{"compound": "tetragonal AgPdGaF6", "space_group": "P4_2nm, no. 102", "method": "r2SCAN", "mean Bader charge (Ag) [e]": 0.83, "mean Bader charge (Pd) [e]": 1.35, "mean Bader charge (Ga) [e]": 2.20, "mean Bader charge (F) [e]": -0.73}
{"compound": "monoclinic BiInBr6", "space_group": "C2, no. 5", "method": "HSE06", "computed least direct gap [eV]": 3.81, "computed band gap with spin-orbit coupling [eV]": 2.89, "computed least direct gap with spin-orbit coupling [eV]": 3.16}